r2SCAN gives SrAg₃Sb₂ (No. 164) a mass per unit volume of 7.33 g/cm^3, an energy above the convex hull of competing phases of 77 meV per atom, an E_coh per atom of 2.94 eV atom⁻¹ and an electronic DOS g(EF) of 0.56 per eV per atom. r²SCAN+rVV10 predicts that Tl₄TeSe₅ (No. 2) has a magnetization M of 0.0 Bohr magnetons per atom. r2SCAN gives CuMn2Te4 (Fd-3m) an average volume per atom of 26 Å^3/atom. HSE06 predicts that ZnS₂O₆F₂ (No. 147) has a theoretical energy band gap of 7.4 eV. the study of a defect in HSE06 (in r²SCAN's lattice) predicts that a Fe dopant on a Sr site (Fe(Sr)) in Sr₇W₄O₁₉ (No. 12) has a HSE06 donor ionization energy of 2.00 eV, an EA − E_VBM of the defect (HSE06) of 4.01 eV and a deepest defect energy level above the VBM or below the CBM, whichever is closer (DFT-HSE06) of 2.00 eV. r²SCAN+rVV10 predicts that EuZnGe (No. 194) has a mass per unit volume of 7.20 g/cm^3, an energy above the convex hull of competing phases of -60 meV per atom, an E_coh per atom of 3.40 eV atom⁻¹ and an electronic DOS g(EF) of 0.54 per eV per atom. r2SCAN gives Mg₄Ni₅Sb₄ (No. 160) a ΔEf of -0.4 eV atom⁻¹. r²SCAN+rVV10 gives WCd₃Zn₄Sn₈Sb₁₆ (No. 82) a magnetization M of 0.0 Bohr magnetons per atom.